Ga6Al2N5As3 (P1), neutral Ga-on-Al antisite (next to 4 N), 32-atom cell by r²SCAN -> average outward displacement of the defect's nearest neighbors 0.057 Å, maximum displacement of a host atom from its unrelaxed position 0.061 Å
Sc2Ir5P2 (P4/mmm), neutral Ir vacancy (14-fold site), 36-atom cell by r²SCAN -> average outward displacement of the defect's nearest neighbors 0.004 Å, maximum displacement of a host atom from its unrelaxed position 0.035 Å
Sc4SeS3 (Pm-3m), neutral vacancy on the selenium sublattice, supercell size: 32 atoms by r²SCAN -> average outward displacement of the defect's nearest neighbors -0.113 Å, maximum displacement of a host atom from its unrelaxed position 0.113 Å
In12AgMg3 (P4/mmm), neutral vacancy on the indium sublattice (site 1 of 5), supercell size: 32 atoms by r²SCAN -> average outward displacement of the defect's nearest neighbors -0.088 Å, maximum displacement of a host atom from its unrelaxed position 0.221 Å